DFT results

DFT-PBEsol run on GaAlB2N4 (Cm), +2.4% biaxial strain in the (001) plane, other dimensions held finished: mean electron effective mass = 0.62 m_e
DFT-PBE run on tetragonal Sr2HfMnO6 (P4/mmm), -1% uniaxial strain parallel to [001] (remark: not the ground state) finished: net magnetic moment = 0.30 μB/atom
PET-MAD-S 1.6 (machine-learned potential) run on tetragonal Co2NCl (P-4m2) finished: bulk modulus = 118 GPa
MACE-MPA-0 (machine-learned potential) run on rhombohedral VNbCN (R3m), (0001)-plane biaxial strain: -1.6% finished: energy relative to the unstrained cell = 6.445 meV/atom, mean in-plane stress, positive in tension = -6.472 GPa